Simulation summary

Calculations on a Zn atom (bonded to 4 O at 1.94 to 2.05 Å) in amorphous multicomponent oxide with In, Ga and Zn cations in a mole ratio of 1:1:4 (defect-free, melt-quenched sample 3) with LAK on r2SCAN geometries (remark: such values missed their lab check; a learned potential made the glass) yield a ⁶⁷Zn NMR quadrupolar coupling parameter C_Q of -21.2 MHz.
With r2SCAN, we obtain for a Zn atom (bonded to 4 O; 3.99 Å from the defect) (the higher in coupling of 2 such) at interstitial H (charge -1; as H on metal; nearest metals Zn at 1.6 Å, Zn at 1.7 Å, Zn at 2.7 Å, Zn at 2.7 Å and Zn at 2.8 Å) in amorphous In-Zn oxide (In:Zn = 1:5) (remark: such values missed their lab check; a learned potential made the glass; usually not the lowest form at this charge) a ⁶⁷Zn NMR quadrupolar coupling parameter C_Q of 23.4 MHz and an asymmetry parameter of the nuclear quadrupole interaction of 0.58.
With HSE06 on r2SCAN geometries, we obtain for a Zn atom (bonded to 4 O; to 5 O without the defect; 3.61 Å from the defect) at an O vacancy holding two H (charge 0; as two H on metals; the missing O was bonded to 3 In and 1 Zn; nearest metals In at 2.0 Å, In at 2.5 Å, Zn at 2.5 Å, In at 2.7 Å and In at 2.8 Å) in amorphous In-Ga-Zn oxide (In:Ga:Zn = 5:1:3) (remark: such values missed their lab check; a learned potential made the glass; includes a lasting rearrangement of the glass) a ⁶⁷Zn NMR quadrupolar coupling parameter C_Q of 32.6 MHz.
With LAK on r2SCAN geometries, we obtain for a Zn atom (bonded to 4 O; 2.75 Å from the defect) at interstitial H (charge -1; as a hydroxyl; nearest metals Zn at 2.5 Å, Zn at 2.5 Å, Zn at 2.6 Å, In at 2.6 Å and In at 2.6 Å) in amorphous In-Zn-O with In:Zn = 1:1 (remark: such values missed their lab check; a learned potential made the glass; metals trap two of the electrons, and in HSE06 such forms are almost never as stable as charge +1) a ⁶⁷Zn NMR quadrupolar coupling parameter C_Q of 42.4 MHz.
Calculations on a Zn atom (bonded to 5 O; 3.13 Å from the defect) at an O vacancy (charge +2; the missing O was bonded to 3 Ga; nearest metals Ga at 2.0 Å, Ga at 2.2 Å, Ga at 2.4 Å, Zn at 3.1 Å and Ga at 3.1 Å) in amorphous Ga-Zn-O with Ga:Zn = 2:1 with LAK on r2SCAN geometries (remark: such values missed their lab check; a learned potential made the glass) yield a ⁶⁷Zn NMR quadrupolar coupling parameter C_Q of 14.8 MHz.
With r2SCAN, we obtain for a Zn atom (bonded to 4 O; 3.52 Å from the defect) at an O vacancy (charge +2; the missing O was bonded to 2 In and 2 Zn; nearest metals Zn at 2.2 Å, In at 2.4 Å, In at 2.4 Å, Ga at 3.0 Å and Zn at 3.5 Å) in amorphous InGaZnO4 (remark: such values missed their lab check; a learned potential made the glass; includes a lasting rearrangement of the glass) a ⁶⁷Zn NMR quadrupolar coupling parameter C_Q of 14.9 MHz and an asymmetry parameter of the nuclear quadrupole interaction of 0.15.
With r2SCAN, we obtain for a Zn atom (bonded to 4 O; 3.55 Å from the defect) at interstitial H (charge -1; as a hydroxyl; nearest metals Zn at 2.4 Å, Zn at 2.5 Å, In at 2.6 Å, In at 2.6 Å and In at 3.1 Å) in amorphous multicomponent oxide with In, Ga and Zn cations in a mole ratio of 5:1:6 (remark: such values missed their lab check; a learned potential made the glass; it may ionize in a larger cell; metals trap two of the electrons, and in HSE06 such forms are almost never as stable as charge +1; includes a lasting rearrangement of the glass) a ⁶⁷Zn NMR quadrupolar coupling parameter C_Q of -20.6 MHz and an asymmetry parameter of the nuclear quadrupole interaction of 0.46.
With HSE06 on r2SCAN geometries, we obtain for a Zn atom (bonded to 4 O; to 5 O without the defect; 3.06 Å from the defect) at interstitial H (charge +1; as a hydroxyl; nearest metals Zn at 2.3 Å, Ga at 2.4 Å, Zn at 2.9 Å, Zn at 3.0 Å and In at 3.0 Å) in amorphous multicomponent oxide with In, Ga and Zn cations in a mole ratio of 2:1:1 (remark: such values missed their lab check; a learned potential made the glass; the structure isn't a minimum in HSE06) a ⁶⁷Zn NMR quadrupolar coupling parameter C_Q of -15.1 MHz.